Compound	System	Method	Remark	Result
Re diffusion along the coincidence interface of Ir(111) with Ti-terminated TiN(111)	matched at 16:13 surface cells, rotated by 13.9°, TiN strained by 0.8% and 0.8%	PBEsol	the same calculation in r2SCAN missed its lab check; an idealized interface; metastable, as the host can rebuild around the defect; not relaxed in its magnetic state	migration barrier of the pair of substitutional Re and a vacancy on Ir sites (along [-101]) 3.63 eV; migration barrier of the pair of substitutional Re and a vacancy on Ir sites (along [1-21]) 3.63 eV
Re migration along the Σ9 (221)[1-10] symmetrical tilt grain boundary in fcc Ir	-	RPBE	the same calculation in r2SCAN missed its lab check	migration barrier of the pair of substitutional Re and a vacancy on Ir sites (along [1-10]) 1.95 eV; migration barrier of the pair of substitutional Re and a vacancy on Ir sites (along [11-4]) 1.95 eV; migration barrier of the Re interstitial or interstitialcy (along [1-10]) 1.61 eV; migration barrier of the Re interstitial or interstitialcy (along [11-4]) 1.96 eV